Computed values

Crystal; System; Theory; Length of the new Si-Si bond in the product [Å]; new H-Si bond length in the product [Å]
otherwise Cl-passivated Si(001)-(2 × 1) surface; reaction Si3H8(g) → SiH(SiH3)2* + H* (dissociative adsorption) at the two atoms of one dimer (bare Si and bare Si), A_cell = 2.36 nm²; r²SCAN+rVV10; 2.36; 1.49